First-principles data

Calculations on DyAlO3 (space group Pnma) with r2SCAN, with faces that a learned potential relaxed and DFT didn't yield an energy of formation of a 5 nm nanocrystal based on surface slabs optimised with an ML potential instead of DFT of -3.528 eV/atom. Calculations on Na2SrV4O12 (space group P4/nbm) with HSE06 yield a magnetic moment of 0.00 μB/atom. With r²SCAN, we obtain for LaMnTi2O6 (space group Pmc21) a calculated direct gap Eg^dir of 0.19 eV. Calculations on V3ReC3 (space group I-43m) with r²SCAN yield a heat of formation of -0.46 eV/atom. With r2SCAN+rVV10, we obtain for PrOs2 (space group Ama2) (remark: 4f levels left out) a calculated band gap of 0.00 eV. With r²SCAN, we obtain for silicon carbide (SiC) (space group P42/mnm) an electron density-of-states effective mass of 0.58 m0, a hole DOS mass of 1.81 m0, a minimum energy separation to the next conduction band for states near the CBM of 2.35 eV, a lightest principal electron mass of 0.34 m0, a heaviest principal electron mass of 0.45 m0 and an absolute CBM offset between spin channels of 0.00 eV. Measurements on SiC (phase not stated) find an electron mass of 0.6 m_e. Calculations on Cs8TlPb8Br23(12-1) surface (space group Cm) with r2SCAN+rVV10 yield a surface energy of 0.26 J/m2. Calculations on Mn2InTaO6 (space group R3) with r2SCAN+U yield a shear elastic modulus of 71 GPa and a Young's modulus of 189 GPa. With r²SCAN, we obtain for CdAl2As2Te (space group Cmc21) a calculated band gap of 1.92 eV. Calculations on La_{Be} in Y2BeO4 (space group Pnma) with the study of a defect in HSE06 (in r2SCAN's lattice) yield a HSE06 defect acceptor level above the VBM of 4.81 eV. With r²SCAN, we obtain for K2LiLuH6 (space group Fm-3m) a magnetic moment of 0.00 μB/atom. Calculations on V3Co4Be7Si(100) surface (space group Fm-3m) with r²SCAN yield a surface energy of 2.69 J/m2.